[r2SCAN on r2SCAN+rVV10 geometries] bare cubic TaN(100), distorted, intact adsorbed SiH(NMe2)3, coverage 0.65 per nm² (remark: the thin slab distorts; the surface is metastable, as it has a lower form): work function with the adsorbate = 2.67 eV
[r2SCAN on r2SCAN+rVV10 geometries] bare TiN(100), intact adsorbed HI, coverage 0.86 per nm² (remark: at best metastable, as a reacted form is lower): work function with the adsorbate = 2.62 eV